First-principles data

[r2SCAN+rVV10 on rescaled r2SCAN geometries] nickel monosilicide (space group Pnma), Cl at a vacancy trap on the Si sublattice, Cl next to 6 Ni, including the vacancy's formation, Cl taken from Cl2 gas, removed Si referred to the pure element (remark: not checked against measurements): solution energy (without zero-point energy) = 2.32 eV, solution energy (with zero-point energy from r2SCAN) = 2.34 eV
[RPBE on r2SCAN geometries] diniobium nitride (space group P-31m), ruthenium-for-nitrogen substitution (Ru_N), the lowest of the inequivalent sites, rich limits set by the pure elements or spontaneous vacancies, ignoring other compounds (remark: not checked against measurements): solution energy (Nb-rich, Ru from bulk Ru) = 3.71 eV, solution energy (N-rich, Ru from bulk Ru) = 6.15 eV
[HSE06 on r2SCAN geometries] H-free amorphous silicon oxycarbide (9% C) with one extra Ga atom, charge +2, Fermi level at mid-gap, mean over cells' lowest sites (remark: not checked against measurements; the glass is a bond-switching model; charge or spin leaves the guest in some cells): solution energy (against a free Ga atom) = 0.36 eV
[RPBE on r2SCAN geometries] amorphous Ta4N with one added Ta atom, relaxed from the largest voids, mean over sites (remark: not checked against measurements; a learned potential made the glass): solution energy (against bulk Ta) = 0.24 eV
[RPBE on rescaled r2SCAN geometries] purple gold (space group Fm-3m), F at a vacancy trap on the Au sublattice, F next to 2 Al, including the vacancy's formation, F taken from HF with release of H2, removed Au referred to the pure element (remark: not checked against measurements): solution energy (without zero-point energy) = 2.19 eV, solution energy (with zero-point energy from r2SCAN) = 2.14 eV
[RPBE on rescaled r2SCAN geometries] dititanium nitride (space group P42/mnm), O at a vacancy trap on the Ti sublattice, O next to 5 Ti and 2 N, including the vacancy's formation, O taken from H2O with release of H2, removed Ti referred to the pure element (remark: not checked against measurements): solution energy (without zero-point energy) = 1.89 eV, solution energy (with zero-point energy from r2SCAN) = 1.67 eV
[PBEsol on rescaled r2SCAN geometries] platinum (space group Fm-3m), F–vacancy complex, F next to 12 Pt, including the vacancy's formation, F taken from HF with release of H2 (remark: not checked against measurements; run without spin, though r2SCAN would give the crystal moments): solution energy (without zero-point energy) = 3.41 eV, solution energy (with zero-point energy from r2SCAN) = 3.32 eV
[PBEsol on rescaled r2SCAN geometries] ruthenium metal (space group P63/mmc), F–vacancy complex, F next to 3 Ru, including the vacancy's formation, F taken from HF with release of H2 (remark: not checked against measurements): solution energy (without zero-point energy) = 4.90 eV, solution energy (with zero-point energy from r2SCAN) = 4.83 eV